First-principles data

formula  system  functional  remark  result
monoclinic HfO2(010) between TiN(001) electrodes  added O atom (bonded to 3 Hf at 2.10 to 2.20 Å and 1 Ti at 2.16 Å; 2.1 Å into the monoclinic HfO2(010) from the electrode's outer plane) at interstitial O (2.1 Å into the monoclinic HfO2(010) from the electrode's outer plane) in a stack  PBEsol ΔSCF on r2SCAN geometries  atoms' shifts narrowly missed their lab check; one small model of the interface; the stack has a lower, rebuilt form; includes a wider rearrangement of the stack; atoms move off their sites; the oxide's binding energies are probably too high  O 1s CEBE (zero at EF, scale calibrated to one measured line) 531.53 eV
hydroxylated hexagonal La2O3(0001) surface at a coverage of 10.0 OH nm⁻²  surface O atom (bonded to 2 La, and to Hf of the adsorbate; 0.2 Å below the adsorbate-free surface's top heavy atom; one of 2 alike) beside the adsorbed product of the step O-H* + O-Hf(NEtMe)3* → (O)2Hf(NEtMe)2* + HNEtMe (earlier: Hf(NEtMe)4 binds at O-H and loses NEtMe as HNEtMe), coverage 0.83 per nm²  r2SCAN ΔSCF on r2SCAN+rVV10 geometries  its lab check passed, but had no case like this; one of several forms of this termination; the surface is metastable, as it has a lower form; the product may have lower forms; a little less sure, as it converged slowly  BE(O 1s) relative to E_vac of the surface prior to adsorption (single-line experimental calibration) 532.52 eV
monoclinic HfO2(-111) hydroxylated to 2.3 bridged and 2.3 terminal OH groups/nm²  surface O atom (bonded to 3 Hf, and to Zr of the adsorbate; 1.3 Å below the adsorbate-free surface's top heavy atom) beside reacted ZrCl4 (split into Cl3Zr (on Hf and O) and Cl (on Hf)), coverage 0.76 per nm²  r2SCAN ΔSCF on r2SCAN+rVV10 geometries  its lab check passed, but had no case like this; other products may be lower  BE(O 1s) relative to E_vac of the surface prior to adsorption (single-line experimental calibration) 535.64 eV; O 1s core-level shift with respect to the substrate line 0.43 eV; initial-state contribution to the O 1s core-level shift relative to the substrate peak 0.48 eV; final-state contribution to the O 1s core-level shift relative to the substrate peak -0.05 eV
dried amorphous SiO2 substrate with exposed, strained silicon sites and 1.4 × 10¹⁴ free OH groups per cm²  O atom (bonded to C and Hf; one of 2 alike) of intact adsorbed Hf(OMe)4, coverage 0.69 per nm²  r2SCAN ΔSCF on r2SCAN+rVV10 geometries  its lab check passed, but had no case like this; one small patch, and a learned potential made the glass; the surface is metastable, as it has a lower form; at best metastable, as a reacted form is lower  BE(O 1s) relative to E_vac of the surface prior to adsorption (single-line experimental calibration) 537.94 eV; O 1s core-level shift with respect to the substrate line -0.23 eV; initial-state contribution to the O 1s core-level shift relative to the substrate peak 0.23 eV; final-state contribution to the O 1s core-level shift relative to the substrate peak -0.46 eV
bare α-Al2O3(0001)  surface O atom (bonded to 3 Al, and to Mo of the adsorbate; 0.1 Å below the adsorbate-free surface's top heavy atom; one of 2 alike) beside the adsorbed product of the step MoCl5 → MoCl4* + Cl*, coverage 0.73 per nm²  r2SCAN ΔSCF on r2SCAN+rVV10 geometries  its lab check passed, but had no case like this; the product may have lower forms  BE(O 1s) relative to E_vac of the surface prior to adsorption (single-line experimental calibration) 536.01 eV; O 1s core-level shift with respect to the substrate line 0.67 eV; initial-state contribution to the O 1s core-level shift relative to the substrate peak 1.06 eV; final-state contribution to the O 1s core-level shift relative to the substrate peak -0.39 eV
pristine ruthenium (0001) substrate  O atom (bonded to C, and to 2 Ru of the surface) of intact adsorbed benzaldehyde, coverage 0.99 per nm²  r2SCAN ΔSCF on r2SCAN+rVV10 geometries  its lab check passed, but had no case like this  oxygen 1s electron binding energy below the Fermi level after calibration against a single experimental peak 530.50 eV
am-InGaZnO4 with a surface OH concentration of 6.9 per nm²  surface O atom (bonded to Zn and Ga, and to Si of the adsorbate; 0.5 Å below the adsorbate-free surface's top heavy atom) beside reacted SiH2Cl2 (split into ClH2Si (on O) and Cl (on Ga)), coverage 0.86 per nm²  HSE06 ΔSCF on r2SCAN+rVV10 geometries  its lab check passed, but had no case like this; one small patch, and a learned potential made the glass; the surface is metastable, as it has a lower form; other products may be lower  BE(O 1s) relative to E_vac of the surface prior to adsorption (single-line experimental calibration) 536.31 eV; O 1s core-level shift with respect to the substrate line 1.77 eV
hydroxylated monoclinic ZrO2(-111), with 4.5 bridging OH per nm²  surface O atom (bonded to 2 H and Zr; donating an H bond to Cl; 0.9 Å above the adsorbate-free surface's top heavy atom) beside reacted HCl (split into Cl (on Zr) and H (on O)), coverage 0.75 per nm²  PBEsol ΔSCF on r2SCAN+rVV10 geometries  its lab check passed, but had no case like this; other products may be lower  BE(O 1s) relative to E_vac of the surface prior to adsorption (single-line experimental calibration) 538.31 eV; O 1s core-level shift with respect to the substrate line 3.48 eV
pristine iridium (111) substrate  O atom (bonded to C and Si; one of 2 alike) of intact adsorbed Si(OEt)4, coverage 0.98 per nm²  RPBE ΔSCF on r2SCAN+rVV10 geometries  its lab check passed, but had no case like this  oxygen 1s electron binding energy below the Fermi level after calibration against a single experimental peak 532.15 eV
(110) surface of molybdenum with a 2×1 superstructure of oxygen in threefold hollows at half-monolayer coverage  O atom (in CH3O; bonded to C, and to 3 Mo of the surface) of the adsorbed product of the step MeOH → OMe* + H* (MeOH dissociates at a bond to H), coverage 0.89 per nm²  r2SCAN ΔSCF on r2SCAN+rVV10 geometries  the product may have lower forms  oxygen 1s electron binding energy below the Fermi level after calibration against a single experimental peak 531.94 eV
bare NiAl(110) surface  O atom (bonded to C; one of 4 alike) of intact adsorbed W(CO)6, coverage 1.08 per nm²  RPBE ΔSCF on r2SCAN+rVV10 geometries  its lab check passed, but had no case like this; at best metastable, as a reacted form is lower  oxygen 1s electron binding energy below the Fermi level after calibration against a single experimental peak 532.57 eV
fluorinated rutile GeO2(110) surface (5.6 terminal F/nm², 5.6 bridging F/nm²)  surface O atom (bonded to 3 Ge; 3.1 Å below the surface's top heavy atom; one of 6 alike)  HSE06 ΔSCF on r2SCAN+rVV10 geometries  its lab check passed, but had no case like this  O 1s core-electron binding energy (CEBE) relative to vacuum after calibration to a single measured line 539.86 eV; O 1s core-level shift with respect to the substrate line 0.44 eV